DFT results

We ran DFT-PBEsol on the (100) surface of ZrTiSi2 (Pmn21) (5.5 Å film) and found that its density of states within about 0.2 eV of the Fermi energy is 0.552 states/eV per atom.
When a (110)-oriented CoTi surface (Pm-3m, #221) (thickness t = 8.3 Å) is calculated with DFT-PBEsol (remark: doubtful), the density of states within about 0.2 eV of the Fermi energy is 0.894 states/eV per atom and the maximum local spin moment is 0.001 μB.
We ran PW91 on a (001)-oriented Ni3GeSi2 surface (Pmmn, #59) (thickness t = 14.3 Å) and found that its density of states within about 0.2 eV of the Fermi energy is 0.242 states/eV per atom.
We ran rev-vdW-DF2 on a sheet of CrAsSe4 (P2/m) (1 layer) and found that its density of states within about 0.2 eV of the Fermi energy is 0.485 states/eV per atom, its spin polarization near the Fermi level is 25.85 % and its maximum local spin moment is 2.348 μB.
When NiPdCoMn (Pmm2, #25) is calculated with DFT-PBEsol (remark: doubtful), the density of states within about 0.2 eV of the Fermi energy is 0.861 states/eV per atom.
We ran DFT-PBE on the (10-10) surface of CoCu3Sn4 (P-3m1) (10.4 Å film) and found that its density of states within about 0.2 eV of the Fermi energy is 0.567 states/eV per atom.
We ran revPBE on MoW4 (Fmmm, #69) and found that its density of states within about 0.2 eV of the Fermi energy is 0.466 states/eV per atom.
When a (010)-oriented Ti2ZrN3 surface (Immm, #71) (thickness t = 4.4 Å) is calculated with DFT-PBE, the density of states within about 0.2 eV of the Fermi energy is 0.547 states/eV per atom.
We ran r2SCAN+rVV10 on B1 thorium monoantimonide and found that its density of states within about 0.2 eV of the Fermi energy is 0.693 states/eV per atom and its average Fermi velocity is 6.406 10⁵ m/s.
When the (110) surface of Heusler Co2MnSi (Fm-3m) (5.8 Å film) is calculated with DFT (LDA) (remark: doubtful), the density of states within about 0.2 eV of the Fermi energy is 0.860 states/eV per atom and the spin polarization near the Fermi level is 20.73 %.
When HfSTe (P3m1, #156) is calculated with DFT (LDA), the density of states within about 0.2 eV of the Fermi energy is 0.262 states/eV per atom and the average Fermi velocity is 4.303 10⁵ m/s.
When the (11-20) surface of TiNbC2 (R-3m) (7.7 Å film) is calculated with DFT-PBE, the density of states within about 0.2 eV of the Fermi energy is 0.334 states/eV per atom.
We ran revPBE on a (0001)-oriented Ag3Au surface (P63/mmc, #194) (thickness t = 4.7 Å) (remark: doubtful) and found that its density of states within about 0.2 eV of the Fermi energy is 0.270 states/eV per atom.
When SnZnLi3 (R3m, #160) is calculated with DFT-PBE, the density of states within about 0.2 eV of the Fermi energy is 0.215 states/eV per atom.
We ran DFT-r2SCAN on a (100)-oriented MoTi3Si2C6 surface (C2, #5) (thickness t = 9.7 Å) and found that its density of states within about 0.2 eV of the Fermi energy is 0.228 states/eV per atom.
When a (0001) slab of Ti3Hf (slab thickness of about 9 Å) is calculated with DFT (LDA), the density of states within about 0.2 eV of the Fermi energy is 1.571 states/eV per atom.
When a (010)-oriented WTaSi4 surface (Cmmm, #65) (thickness t = 15.9 Å) is calculated with DFT-r2SCAN, the density of states within about 0.2 eV of the Fermi energy is 0.296 states/eV per atom.
When a (010)-oriented MoTa surface (Cmmm, #65) (thickness t = 13.8 Å) is calculated with DFT-PBEsol, the density of states within about 0.2 eV of the Fermi energy is 0.769 states/eV per atom.
When a (110) film of BeNi (about 11 Å thick, with Ga for the outermost Be) is calculated with PBE+SOC, the density of states within about 0.2 eV of the Fermi energy is 0.372 states/eV per atom.
When a (100)-oriented SnFeAs surface (Pmn21, #31) (thickness t = 6.0 Å) is calculated with DFT-PBEsol (remark: doubtful), the density of states within about 0.2 eV of the Fermi energy is 1.022 states/eV per atom.
When gamma titanium monoaluminide is calculated with LDA (VWN), the density of states within about 0.2 eV of the Fermi energy is 0.918 states/eV per atom and the average Fermi velocity is 3.630 10⁵ m/s.
We ran DFT-r2SCAN on the (11-20) surface of W2GeSi (P-6m2) (9.4 Å film) and found that its density of states within about 0.2 eV of the Fermi energy is 0.505 states/eV per atom.
When a (111)-oriented Cu3Co surface (Pm-3m, #221) (thickness t = 4.1 Å) is calculated with DFT-PBEsol, the density of states within about 0.2 eV of the Fermi energy is 1.227 states/eV per atom, the spin polarization near the Fermi level is -72.88 % and the maximum local spin moment is 1.591 μB.
We ran DFT-PBEsol on white tin (elemental tin) and found that its density of states within about 0.2 eV of the Fermi energy is 0.501 states/eV per atom and its average Fermi velocity is 12.38 10⁵ m/s.
We ran DFT-PBE on a (110)-oriented Al2NiRh surface (P4/mmm, #123) (thickness t = 10.4 Å) and found that its density of states within about 0.2 eV of the Fermi energy is 0.466 states/eV per atom.
When a (010)-oriented MgSb2 surface (P21/m, #11) (thickness t = 6.1 Å) is calculated with DFT-PBEsol, the density of states within about 0.2 eV of the Fermi energy is 0.350 states/eV per atom.
When a (100)-oriented WTaO4 surface (Cmmm, #65) (thickness t = 10.5 Å) is calculated with DFT-PBEsol, the density of states within about 0.2 eV of the Fermi energy is 0.432 states/eV per atom.
We ran DFT (LDA) on a (100)-oriented Ni2GeSi surface (Pmn21, #31) (thickness t = 10.1 Å) and found that its density of states within about 0.2 eV of the Fermi energy is 0.381 states/eV per atom.
We ran DFT-PBE on a (100)-oriented Mn2SiGe surface (P21, #4) (thickness t = 13.8 Å) and found that its density of states within about 0.2 eV of the Fermi energy is 0.653 states/eV per atom, its spin polarization near the Fermi level is -22.33 % and its maximum local spin moment is 2.774 μB.
We ran RPBE on a (100) slab of ZrTi (~8 Å thick ({11-20} of the parent hexagonal lattice), outermost Ti replaced by Nb) and found that its density of states within about 0.2 eV of the Fermi energy is 1.338 states/eV per atom.
When TiZr2HfN2 (Amm2, #38) is calculated with DFT-PBE, the density of states within about 0.2 eV of the Fermi energy is 0.504 states/eV per atom.
We ran DFT-PBE on a (010)-oriented MoWNbC3 surface (Amm2, #38) (thickness t = 4.4 Å) and found that its density of states within about 0.2 eV of the Fermi energy is 0.716 states/eV per atom.